Simulation summary

compound  space group  method  result
Cr3CoB3  Cmcm, #63  r²SCAN  elastic stiffness constant C11 432 GPa; elastic stiffness constant C12 153 GPa; elastic stiffness constant C13 183 GPa; elastic stiffness constant C22 390 GPa; elastic stiffness constant C23 30.7 GPa; elastic stiffness constant C33 467 GPa
BaAg3Si  I4mm, #107  r²SCAN  shortest Ag–Si distance 2.56 Å; shortest Ba–Ag distance 3.40 Å
YSc2Zn2  P4/mbm  r²SCAN  theoretical band-gap energy 0.00 eV
Ta6S  P-1, #2  r²SCAN  ε2 at 3 eV excluding the intraband (Drude) term 18; ε2 at 5 eV excluding the intraband (Drude) term 11